Within HSE, copper germanide (P4/mmm) (same cell size and shape as Pd3Ge) is found to have a density of states within about 0.4 eV of the Fermi level of 0.296 states/eV per atom.

Within OFR2, Ta4NiIr7 (C2/m) is found to have a density of states within about 0.4 eV of the Fermi level of 0.576 states/eV per atom.

Within HSE12s, Cu2GeTe3 (P31m) is found to have a density of states within about 0.4 eV of the Fermi level of 0.342 states/eV per atom.

Within r²SCAN, RhPt2Zn (C2/m) is found to have a density of states within about 0.4 eV of the Fermi level of 0.698 states/eV per atom.

TiMo3Si2C6 (P3m1) was studied in HSE, where its density of states within about 0.4 eV of the Fermi level equals 0.303 states/eV per atom.

Sc3HfZr2Ni6 (C2/m) was studied in HSE, where its density of states within about 0.4 eV of the Fermi level equals 0.540 states/eV per atom.

TaTiN2 (P321) (same cell size and shape as TaMoN2) was studied in r²SCAN, where its density of states within about 0.4 eV of the Fermi level equals 0.383 states/eV per atom.

NbPd2 (C2/m) was studied in vdW-DF3-opt2, where its density of states within about 0.4 eV of the Fermi level equals 0.640 states/eV per atom.

HfSc3Ga4Sb4 (I4mm) (on the lattice of HfTi3Ga4Sb4) was studied in vdW-DF-cx, where its density of states within about 0.4 eV of the Fermi level equals 0.539 states/eV per atom.

Nb2Co3Pd (C2) was studied in GGA-PBEsol, where its density of states within about 0.4 eV of the Fermi level equals 1.248 states/eV per atom, its spin polarisation near the Fermi level equals -35.66 %, its shear modulus (Hill average) equals 64.41 GPa, its Young's modulus (Hill average) equals 175.5 GPa, its highest zone-centre vibration of the computed cell equals 270.6 cm⁻¹ and its largest spin moment on one atom equals 0.982 μB.

ordered Mg0.25Zn0.75ZrRh (I4mm) (-0.8% axial strain in the [001] direction) was studied in r2SCAN+rVV10, where its density of states within about 0.4 eV of the Fermi level equals 0.578 states/eV per atom, its energy relative to the unstrained cell equals 0.404 meV/atom and its uniaxial stress, positive in tension equals -1.133 GPa.

Within optB88-vdW, ZnWSe4 (C2/c) is found to have a density of states within about 0.4 eV of the Fermi level of 0.296 states/eV per atom.